Computed values

tetragonal Mn1 Pt8 (I4/mmm) | PBEsol+SOC | D(E) averaged from about 0.2 eV below to about 0.2 eV above EF: 1.224 states/eV per atom | maximum spin magnetic moment on a single atom: 3.606 μ_B | magnitude of the largest atomic orbital magnetic moment: 0.055 μ_B
tetragonal Ir2 Li1 Zr1 (P4/mmm), on the lattice of ZrIr2Zn | vdW-DF3-opt1 | D(E) averaged from about 0.2 eV below to about 0.2 eV above EF: 0.574 states/eV per atom
cubic Al1 Co1 Nb1 Ni1 (F-43m), at 4.5 GPa | r²SCAN | D(E) averaged from about 0.2 eV below to about 0.2 eV above EF: 0.678 states/eV per atom | average band velocity magnitude at EF: 2.942 10⁵ m/s | spin polarization ratio near the Fermi energy: -53.63 % | maximum spin magnetic moment on a single atom: 1.397 μ_B
WRh (Pmma) | r2SCAN+SOC | D(E) averaged from about 0.2 eV below to about 0.2 eV above EF: 0.719 states/eV per atom | average band velocity magnitude at EF: 4.948 10⁵ m/s